Computed values

Crystal & Space group & System & experimental value & Functional & Remark & Electron band mass [m₀] \\
\hline
InAl$_{4}$GaN$_{6}$ & P3m1 & - & - & PBE & - & 0.33 \\
Zr2GeSiO8 & I-4 & - & - & mBJ & doubtful & 2.80 \\
CrO$_{3}$ (chromium(VI) oxide) & Ama2 & (001) biaxial strain, ε = -2.4% & - & r2SCAN+rVV10 & doubtful: the k-points may have missed a band edge, or a crossing of bands & 5.12 \\
HfZr3O8 & I-42m & at 6 GPa & - & PBEsol & - & 0.76 \\
PbSiCl6 & C2 & +2.4% uniaxial strain along [100] & - & PBE+D3(BJ) & - & 1.80 \\
W$_{3}$MoO$_{12}$ & P4 & - & - & PW91+U & doubtful & 0.28 \\
ZrPtS$_{2}$Se$_{2}$ & - & atomically thin sheet, uniaxially strained by +1.5% along a shortest lattice vector & - & GFN1-xTB (tight binding) & doubtful & 0.73 \\
PbMgSSe & Pmm2 & - & - & r²SCAN & - & 0.44 \\
GeHfO$_{4}$ & Cmmm & - & - & PBEsol & - & 0.34 \\
Sc3InAl2N6 & C2 & -3% uniaxial strain along [001], other dimensions held & - & PBEsol & - & 0.44 \\
B8 magnesium telluride & - & (10$\bar{1}$0) biaxial strain, ε = +2% & - & BLYP & - & 0.27 \\
Sn$_{2}$HfZrO$_{6}$ & P4/mmm & - & - & AM05 & doubtful & 0.25 \\
Y$_{2}$GaInN$_{4}$ & I$\bar{4}$m2 & in the Y$_{2}$ScInN$_{4}$ lattice & - & MS2 & - & 0.16 \\
Na$_{2}$H$_{8}$AsPO$_{10}$ & Pm & at 3 gigapascals & - & PBEsol & - & 0.68 \\
SnO$_{2}$ (stannic oxide) & Pbcn & in the TiO$_{2}$ lattice & unstrained SnO2 (P42/mnm): electron mass = 0.3 m_e (density-of-states) & PBE & - & 0.23 \\
MoSeS (molybdenum sulfide selenide) & P$\bar{6}$m2 & +1.5% biaxial strain in (0001), no Poisson relaxation & - & PBE+D3(BJ) & - & 0.75 \\